crystal	symmetry	system	functional	remark	result
WCaSr2O6	C2/m	-	DFT-HSE06	-	K_0 124 GPa
YWN3	P21/m	-	DFT-PBEsol	without LO-TO splitting	highest Γ-point phonon frequency 944 cm^-1
Rb2Sb2STe3	P1	-	PET-MAD-S 1.6 (machine-learned potential)	-	volume per atom 41.0 A^3/atom
SnCo4Mn3	I4/mmm	-	PET-OMat-S (machine-learned potential)	-	K_0 192 GPa
BeK2Rb2AsP	R3m	-3% axial strain along [11-20] at fixed cross-section	r²SCAN0	-	theoretical band gap 2.39 eV
Pb3Sn3SeS5	Cm	+1.5% biaxial strain in the (100) plane, other dimensions held	DFT (LDA)	-	energy difference ΔE with respect to the unstrained lattice 3.306 meV per atom; mean in-plane stress (negative in compression) 1.348 GPa
Pt2Mo	Immm	(100) in-plane biaxial strain of -1.6%	PET-OMat-S (machine-learned potential)	-	energy difference ΔE with respect to the unstrained lattice 12.27 meV per atom; mean in-plane stress (negative in compression) -8.204 GPa
TiRh4	I4/mmm	-	LAK	-	volume per atom 15.0 A^3/atom